Simulation summary

r²SCAN ΔSCF on r²SCAN+rVV10 geometries run on Ru(0001)-p(2×2)-O (θ = 1/4, hcp sites), C atom (bonded to 3 H and N; one of 2 alike) of intact adsorbed HNMe2, surface coverage 0.99 nm⁻² (remark: its lab check passed, but had no case like this) finished: carbon 1s electron binding energy below the Fermi level after calibration against a single experimental peak = 285.45 eV
PBE0-D3(BJ) run on gas-phase reaction Ga(SMe)3 → Ga(SMe)2 + SMe finished: reactant Ga-S distance to the leaving group = 2.182 Å, sum of Wiberg-Mayer bond orders to the leaving ligand = 1.07, relaxed force constant of the dissociating bond = 218 N/m, q_Bader(leaving ligand) in the reactant = -0.42 e, bond snapping energy (electronic, unrelaxed fragments) = 333 kJ/mol
r²SCAN-D4//ωB97X-D3(BJ) run on the gas-phase dissociation SbH2(vinyl) → SbH2 + C2H3 (remark: not checked against measurements) finished: bond dissociation energy at 0 K = 2.50 eV
LAK on r²SCAN geometries run on amorphous phase of In-Ga-Zn-O with 1:1:4 cation stoichiometry, H atom (of a hydroxyl; nearest O at 0.974 and 2.07 Å; its O has Zn at 2.01 Å (which has 4 O), Zn at 2.09 Å (5 O), In at 2.21 Å (6 O)) at interstitial H (charge +1; as a hydroxyl; nearest metals Zn at 2.3 Å, Zn at 2.5 Å, Zn at 2.5 Å, In at 2.6 Å and Ga at 2.7 Å) (remark: such values missed their lab check, which had only other elements; a learned potential made the glass) finished: C_Q (e²qQ/h) of ²H = 0.270 MHz, EFG tensor asymmetry = 0.02
LC-ωPBE-D3(BJ)/SMD//B3LYP-D4 run on F⁻-induced Si–O bond scission of Si(OH)F2-OH in water, 3 added explicit waters, c(etchant) = 1 mol/L, along the associative path (remark: this method missed its lab check) finished: free energy of adduct intermediate IM3 with respect to the isolated reactants at 25 °C = 28.6 kJ/mol, fourth transition-state free energy with respect to infinitely separated reactants (silicon–oxygen bond cleavage, 25 °C) = 33.3 kJ/mol
transition-state theory on rev-vdW-DF2 on r²SCAN+rVV10 geometries run on amorphous Si36N22C28H54 (SiCN:H, [H] = 39 at.%), one NO molecule (remark: not checked against measurements; the glass is a bond-switching model; the search can miss sites where the gas takes an electron or reacts; uncertain by an order of magnitude or more; a real film may be far more permeable; in some cells the barrier is only a lower bound for its path, or the top is approximate, as no saddle converged) finished: log₁₀[P/(mol m⁻¹ s⁻¹ Pa⁻¹)] for the dilute gas at 25 °C, 5-cell median = -20.5, log₁₀[P/(mol m⁻¹ s⁻¹ Pa⁻¹)] for the dilute gas at 200 °C, 5-cell median = -18.5, log₁₀[P/(mol m⁻¹ s⁻¹ Pa⁻¹)] for the dilute gas at 400 °C, 5-cell median = -17.5
r²SCAN+rVV10 run on intact Ga–O bond near the amorphous Al2O3/amorphous InGa3Zn2O8 interface, 0.9 Å into the amorphous InGa3Zn2O8 from interface 2, total charge 0, reaction: Ga-O + H2O → Ga-OH + H-O (remark: one path at one site in one model; not checked against measurements) finished: reverse reaction barrier = 0.81 eV
r²SCAN with semicore states run on glassy InGaZnO4, O atom (bonded to 1 In and 1 Ga at 1.79 to 2.02 Å), non-defective cell, melt-quench realization 8 (remark: such values missed their lab check; a learned potential made the glass) finished: oxygen-17 quadrupolar coupling C_Q = -6.06 MHz
ωB97X-D3(BJ) run on gas-phase reaction HfCp2Cl2 + Si(OH)3(Si(OH)3) → Hf(Si(OH)3)Cp2Cl + SiCl(OH)3, second reactant: a molecular model of an oxygen vacancy, which is an Si-Si bond; surface modeled: silica finished: d(Hf-Cl) for the reacting bond of reactant 1 = 2.41 Å, Mayer bond order of the first reactant's reacting hafnium–chlorine bond = 1.03, Hirshfeld charge of Hf in the first reactant = 0.51 e, r_Si–Si (reacting bond, reactant 2) = 2.32 Å, Mayer bond order of the reacting Si–Si bond in the second reactant = 0.88, Hirshfeld charge of the reacting Si atom in the second reactant = 0.42 e
r²SCAN+rVV10 with PBEsol's Born charges and ε∞ run on rutile TiO2, (110) film clamped to the lattice of WO2, space group Imma, the ideal rutile cell's axes a ≤ b, single domain at 0 K and fixed strain (remark: this method missed its lab check; undoped rutile TiO2 comes out much too soft) finished: ⟨ε_s⟩ = 58.4, static dielectric constant perpendicular to the film = 64.0, a-axis static dielectric constant = 47.8, static dielectric tensor component ε_bb = 47.8, static dielectric constant along c = 79.6
ωB97M-V/C-PCM//B3LYP-D4 run on reaction H2O2 + SiH(SiH3)2(OSiH3) → H2O + SiH(SiH3)(OSiH3)2 in aqueous solution, 1 M in pure H2O, no dissociation, no explicit solvent waters (remark: checked against only a few measurements) finished: ΔG of reaction (25 °C) = -530.3 kJ/mol
RPBE//r²SCAN+rVV10 run on slab of Si(111) whose top-layer atoms are each capped with one H, etch step (*Si)SiI3 + HCl(g) → *SiH + SiI3Cl(g) (HCl breaking the last Si-Si back bond), in-plane cell area of 1.15 nm² (remark: r2SCAN+rVV10 missed its lab check on barriers; a lower path may exist) finished: activation energy from the adsorbed state = 2.32 eV, energy of the transition state with respect to the infinitely separated reactants = 2.37 eV, reverse barrier from the adsorbed products = 3.35 eV, overall activation barrier including desorption (largest uphill energy difference from any state to a later one) = 2.37 eV
RPBE-D3//r²SCAN+rVV10 run on TaCl5 adsorbed on Si0.5Ge0.5(100)-(2×1), with one H on each dimer atom, coverage 0.82 per nm², intact (remark: not checked against measurements; one random arrangement of the alloy) finished: adsorption energy, negative when adsorption is favourable = -0.79 eV
optB88-vdW//rev-vdW-DF2 run on splitting of CH3NH2* into CH3* and NH2* on the RuAl(100) surface with aluminum as the outermost layer (remark: not checked against measurements; the program warned about an electronic state) finished: reaction energy relative to isolated adsorbed species, without coadsorbate interactions = -1.04 eV
GGA-PBEsol run on a 5-atom Ru cluster on a free monolayer of MoS2, with one top S in 16 missing, lowest form found, unreacted with the surface (remark: the same calculation in r2SCAN+rVV10 missed its lab check; each separated part has a vacancy of its own; rests on an intact structure that is metastable against reacting with the surface) finished: E_detach (one atom to an isolated adatom) = 0.56 eV
scalar-relativistic CCSD(T) run on an isolated pair of neutral Cs and Lu atoms, lowest electronic state found, relative to the separate atoms (remark: not checked against measurements) finished: interaction energy at a separation of 2 Å = 9.062 eV, interaction energy at a separation of 2.4 Å = 2.468 eV, interaction energy at a separation of 2.6 Å = 1.256 eV, interaction energy at a separation of 2.8 Å = 0.589 eV, interaction energy at a separation of 3 Å = 0.213 eV, interaction energy at a separation of 3.25 Å = -0.017 eV
optB88-vdW//PBE0-D3(BJ) run on the gas-phase reaction CH2NCCH → CH2N + CHC (remark: not checked against measurements) finished: ΔH_rxn at 298 K = 456.5 kJ/mol
r²SCAN-D4//ωB97X-D3(BJ) run on gas-phase dissociative electron attachment e⁻ + MeSO3H → CH3SO2 + OH⁻, parent molecule: methanesulfonic acid (remark: not checked against measurements) finished: thermochemical threshold at 0 K = 1.92 eV
ωB97M-V//ωB97X-D3(BJ) run on the gas-phase dissociative electron attachment e⁻ + IrCp(CO)(PH3) → IrCp(CO)⁻ + PH3 (remark: not checked against measurements) finished: thermochemical threshold at 0 K = 0.89 eV
rev-vdW-DF2 on r²SCAN+rVV10 geometries run on one Kr atom on free-standing graphene with a six-atom hole (one ring) (remark: r2SCAN+rVV10 missed its lab check on the few such cases measured) finished: physisorption binding energy E_b (negative for a bound state) = -0.127 eV
optB88-vdW//rev-vdW-DF2 run on B adlayer on the Ni(111) surface, A = 0.85 nm² (remark: not checked against measurements; the surface itself rearranges; lies above a mixture of thinner and denser layers in rev-vdW-DF2) finished: average formation energy per adsorbate at a coverage of 4.7 nm⁻², relative to gas-phase BH3 and H2 = -1.16 eV
RPBE//r²SCAN+rVV10 run on TiN(100) (clean surface), inhibitor layer of 1-octanethiol (bound by OctSH → C8H17S* + ½ H2), supercell area of 1.78 nm² (remark: r2SCAN+rVV10 missed its lab check on layers' densities and losses) finished: differential adsorption reaction energy per molecule, 3.9 → 4.5 molecules/nm² (negative = exothermic) = 1.07 eV, differential adsorption reaction energy per molecule, 4.5 → 5 molecules/nm² (negative = exothermic) = 0.16 eV
rev-vdW-DF2 run on hydroxylated α-Al2O3(0001) with a bridging OH density of 15.3 nm⁻², band of the O-H stretch of weakly hydrogen-bonded OH bonded to two Al (3 modes per cell) at the reacting site after the step O-H* + HfCl4 → O-HfCl3* + HCl, simulation cell of 1.4 nm² (remark: the product may have lower forms) finished: average bond length for the stretching mode = 0.976 Å
rev-vdW-DF2 run on MoF6 adsorbed on the bare (111) facet of Ir, non-dissociative adsorption, θ = 0.98 nm⁻² (remark: the same calculation in r2SCAN+rVV10 missed its lab check; partly dissociated, with a bond stretched by over 18%) finished: adsorption energy, negative when adsorption is favourable = -0.37 eV